{"formula": "monoclinic HfO₈Ti₂W", "sg": "Pm, monoclinic", "case": "-1.5% axial strain in the [100] direction", "xc": "SevenNet-0 (machine-learned potential)", "strain-induced change in total energy [meV per atom]": 0.877, "uniaxial tensile stress (negative in compression) [GPa]": -1.586}